DFT results

With r2SCAN+rVV10, we obtain for La$_4$Sb$_3$N$_2$ (C2/m, #12) a n(La 5d) per atom summed over filled states of 1.8, an occupied La 5d band center relative to the Fermi level of -2.22 eV, a n(La 4f) per atom summed over filled states of 0.2, an occupied La 4f band center relative to the Fermi level of -1.36 eV, a n(Sb 5s) per atom summed over filled states of 1.6 and an occupied Sb 5s band center relative to the Fermi level of -8.42 eV.
Calculations on Gd$_2$Sc$_2$Ge$_2$O (I4/mmm, #139) with r2SCAN yield a n(Gd 5d) per atom summed over filled states of 2.1, an occupied Gd 5d band center relative to the Fermi level of -2.27 eV, a n(Gd 4f) per atom summed over filled states of 7.0, an occupied Gd 4f band center relative to the Fermi level of -5.73 eV, a n(Sc 3d) per atom summed over filled states of 1.7 and an occupied Sc 3d band center relative to the Fermi level of -3.00 eV.
With r2SCAN+U, we obtain for K2FeNp3O12 (P-1) a n(K 3p) per atom summed over filled states of 6.0, an occupied K 3p band center relative to the valence band maximum of -12.39 eV, a n(Fe 3d) per atom summed over filled states of 5.5, an occupied Fe 3d band center relative to the valence band maximum of -5.79 eV, a n(Np 6d) per atom summed over filled states of 1.6 and an occupied Np 6d band center relative to the valence band maximum of -3.35 eV.
Calculations on Mg$_{15}$Ag (P$\bar{6}$m2, #187) with r2SCAN yield a n(Ag 4d) per atom summed over filled states of 9.9 and an occupied Ag 4d band center relative to the Fermi level of -5.15 eV.
With r2SCAN, we obtain for Li2CeBiS4 (P2/m) a n(Ce 5d) per atom summed over filled states of 1.8, a n(Ce 4f) per atom summed over filled states of 1.2, an occupied Ce 4f band center relative to the valence band maximum of -0.36 eV, a n(Bi 6s) per atom summed over filled states of 2.0, an occupied Bi 6s band center relative to the valence band maximum of -11.13 eV and a n(Bi 6p) per atom summed over filled states of 2.1.
With r2SCAN, we obtain for ScCoNiSn (F$\bar{4}$3m, #216) a n(Sn 5s) per atom summed over filled states of 1.4, an occupied Sn 5s band center relative to the Fermi level of -8.76 eV, a n(Sn 5p) per atom summed over filled states of 3.3 and an occupied Sn 5p band center relative to the Fermi level of -3.85 eV.
Calculations on SrIrGaSn (R3m, #160) with r2SCAN yield a n(Sn 5s) per atom summed over filled states of 1.5, an occupied Sn 5s band center relative to the Fermi level of -7.43 eV, a n(Sn 5p) per atom summed over filled states of 2.8 and an occupied Sn 5p band center relative to the Fermi level of -2.91 eV.
Calculations on C$_{15}$H$_{12}$N$_2$O (P2$_1$, #4) with r2SCAN+rVV10 yield a n(C 2p) per atom summed over filled states of 2.8, an occupied C 2p band center relative to the valence band maximum of -4.95 eV, a n(H 1s) per atom summed over filled states of 0.7, an occupied H 1s band center relative to the valence band maximum of -5.90 eV, a n(O 2p) per atom summed over filled states of 4.6 and an occupied O 2p band center relative to the valence band maximum of -3.79 eV.
Calculations on AgTeO4 (Pca21) with r2SCAN yield a n(O 2p) per atom summed over filled states of 5.0 and an occupied O 2p band center relative to the valence band maximum of -3.61 eV.
With r2SCAN+U, we obtain for K$_2$TlPu$_3$O$_{12}$ (R$\bar{3}$m, #166) a n(K 3p) per atom summed over filled states of 6.0, an occupied K 3p band center relative to the valence band maximum of -11.97 eV, a n(Tl 6s) per atom summed over filled states of 1.8, an occupied Tl 6s band center relative to the valence band maximum of -2.03 eV, a n(Tl 6p) per atom summed over filled states of 0.4 and an occupied Tl 6p band center relative to the valence band maximum of -2.99 eV.
Calculations on La$_5$Pd$_5$Ag$_2$ (C2/m, #12) with r2SCAN yield a n(Ag 4d) per atom summed over filled states of 9.7 and an occupied Ag 4d band center relative to the Fermi level of -5.37 eV.
With r2SCAN, we obtain for K$_2$ZnSb(SH)S$_3$ (P$\bar{1}$, #2) a n(K 3p) per atom summed over filled states of 6.0, an occupied K 3p band center relative to the valence band maximum of -12.98 eV, a n(Zn 3d) per atom summed over filled states of 10, an occupied Zn 3d band center relative to the valence band maximum of -5.71 eV, a n(Sb 5s) per atom summed over filled states of 1.7 and an occupied Sb 5s band center relative to the valence band maximum of -8.07 eV.